Calculated properties

ωB97M-V//ωB97X-D3(BJ) run on ligand-transfer intermediate in the gas-phase reaction MoCl4 + BH3 → MoHCl3 + BH2Cl, S = 1, with both the original and the newly formed bonds (remark: not checked against measurements) finished: ΔH_298 with respect to the isolated reactants = -67.7 kJ/mol